TaWTe4 (P-6m2) by PBEsol (remark: doubtful) -> density of states within about 0.4 eV of the Fermi energy 0.434 states/eV per atom
PdPb2 (I4/mcm) by PBE -> density of states within about 0.4 eV of the Fermi energy 0.456 states/eV per atom
MnFe2Ni9 (P2/m), Pt-on-Ni substitution (site 2 of 4), 1 out of 18 by PBE -> density of states within about 0.4 eV of the Fermi energy 0.808 states/eV per atom, spin polarization around the Fermi energy -38.84 %, net spin magnetic moment per cell 29.43 μ_B, maximum local spin moment 3.296 μ_B
1T-NbS2, neutral S self-interstitial, biaxial ε_∥ = +1% on (0001), 27 atoms/cell by GFN1-xTB (tight binding) (remark: doubtful: it relaxed to a cell whose proportions differ from the given one's by over 8%) -> density of states within about 0.4 eV of the Fermi energy 0.932 states/eV per atom
Sb2STe2 (C2/m) by r2SCAN+D3(BJ) (remark: doubtful: the average over energy may be far from the value at the Fermi level itself, and can even change the other way) -> density of states within about 0.4 eV of the Fermi energy 0.031 states/eV per atom
SnPtSe4 (P-3m1) by PBE -> density of states within about 0.4 eV of the Fermi energy 0.210 states/eV per atom
NbW3Se8 (P-6m2), neutral W vacancy (site 2 of 2), 36-atom cell by LDA -> density of states within about 0.4 eV of the Fermi energy 0.482 states/eV per atom
TaW3S6Te2 (P3m1), neutral Te-on-S antisite (site 3 of 6), 36-atom cell by r2SCAN+D3(BJ)-ATM+SOC -> density of states within about 0.4 eV of the Fermi energy 0.215 states/eV per atom